We ran PBEsol ΔSCF on r²SCAN+rVV10 geometries on a C atom (in a molecule with no bond to the surface; bonded to H and 2 C; one of 4 alike) of intact adsorbed benzotriazole on non-crystalline SiO2 carrying 4.1 OH per nm² of surface (adsorbed at an areal density of 0.69/nm²) (remark: not checked against measurements; one small patch, and a learned potential made the glass; the surface is metastable, as it has a lower form) and found that its core-level C 1s binding-energy shift (relative to C bonded to H and 2 C in gaseous benzotriazole, 1.38 and 1.41 Å from its heavy neighbours) is -0.63 eV.
We ran r²SCAN ΔSCF on r²SCAN+rVV10 geometries on a C atom (bonded to H and 2 C; C-C 1.39 to 1.40 Å) of intact adsorbed ZrCp(NMe2)3 on Al2O3(0001) (α phase, clean surface) (adsorbed at an areal density of 0.73/nm²) (remark: not checked against measurements; partly dissociated, with a bond stretched by over 18%; at best metastable, as a reacted form is lower) and found that its core-level C 1s binding-energy shift (relative to C bonded to H, 2 C and Zr in gaseous ZrCp(NMe2)3) is -0.64 eV, its initial-state part of the C 1s shift (relative to C bonded to H, 2 C and Zr in gaseous ZrCp(NMe2)3) is 0.07 eV and its final-state (screening) part of the C 1s shift (relative to C bonded to H, 2 C and Zr in gaseous ZrCp(NMe2)3) is -0.71 eV.
When a C atom (bonded to 1 O at 1.46 Å and 3 Si at 1.90 to 1.92 Å; 0.7 Å into the 4H-SiC from the interface at the C face (000-1) of 4H-SiC) in a stack of SiO2/4H-SiC stack with (0001) and (000-1) interfaces (model 2) is calculated with PBEsol ΔSCF on HSE06 geometries (remark: atoms' shifts narrowly missed their lab check; one small model of the interface), the core-level C 1s binding-energy shift (relative to the mean line inside the 4H-SiC) is 1.89 eV, the initial-state part of the C 1s shift (relative to the mean line inside the 4H-SiC) is 1.62 eV and the final-state (screening) part of the C 1s shift (relative to the mean line inside the 4H-SiC) is 0.27 eV.
When a C atom (in C3H7Cl2Si; bonded to 2 H and 2 C) of the adsorbed product of the step Si-H* + Si(nPr)Cl3 → Si-Si(nPr)Cl2* + HCl on silicon (100) surface in the 2×1 reconstruction with one hydrogen atom bonded to each dimer atom (adsorbed at an areal density of 0.85/nm²) is calculated with PBEsol ΔSCF on r²SCAN+rVV10 geometries (remark: not checked against measurements; the product may have lower forms), the core-level C 1s binding-energy shift (relative to C bonded to 2 H and 2 C in gaseous Si(nPr)Cl3) is -1.56 eV.
When a C atom (bonded to H and 2 C; one of 2 alike) of intact adsorbed MgCp2 on bare (010) surface of NiSi (space group Pnma, b < a and b < c) (adsorbed at an areal density of 0.89/nm²) is calculated with RPBE ΔSCF on r²SCAN+rVV10 geometries (remark: not checked against measurements; the thin slab distorts; the surface is metastable, as it has a lower form; partly dissociated, with a bond stretched by over 18%; at best metastable, as a reacted form is lower), the core-level C 1s binding-energy shift (relative to C bonded to H, 2 C and Mg in gaseous MgCp2, after adding the adsorbate-free surface's work function) is -1.02 eV.
We ran PBEsol ΔSCF on r²SCAN+rVV10 geometries on a C atom (in CH3; bonded to 3 H, and to 3 Ru of the surface) of reacted SiMe3F (split into C2H6FSi (on Ru) and CH3 (on Ru)) on clean Ru(0001) (adsorbed at an areal density of 0.99/nm²) (remark: not checked against measurements; other products may be lower) and found that its core-level C 1s binding-energy shift (relative to C bonded to 3 H and Si in gaseous SiMe3F, after adding the adsorbate-free surface's work function) is -0.35 eV.
We ran PBEsol ΔSCF on r²SCAN+rVV10 geometries on a C atom (in C4F4; bonded to 2 F and C, and to Mo of the surface) of reacted hexafluorobutadiene (split into C4F4 (on Mo) and 2 × F (on Mo)) on clean Mo(110) (adsorbed at an areal density of 0.89/nm²) (remark: not checked against measurements; other products may be lower) and found that its core-level C 1s binding-energy shift (relative to C bonded to 2 F and C in gaseous C4F6, after adding the adsorbate-free surface's work function) is -4.04 eV.
When a C atom (in C4F4; bonded to 2 F and C, and to O of the surface) of reacted hexafluorobutadiene (split into C4F4 (on O and Zr) and 2 × F (on Zr)) on clean m-ZrO2(-111) (adsorbed at an areal density of 0.75/nm²) is calculated with PBEsol ΔSCF on r²SCAN+rVV10 geometries (remark: not checked against measurements; other products may be lower), the core-level C 1s binding-energy shift (relative to C bonded to 2 F and C in gaseous C4F6) is -0.08 eV.